Calculated properties

Ge₆SiO₈ (F4̄3m); MS-B86bl; energy of formation -1.35 eV per atom
GaAlB₂As₄ (Amm2); PBEsol; lowest optical phonon at the zone centre (negative if imaginary) 73.56 cm⁻¹
AgLi2AsS4 (I-42m); r²SCAN; volume 20.8 Å³ per atom
ScV₅ (Cmmm); PET-OMAD-S (machine-learned potential); volume 14.2 Å³ per atom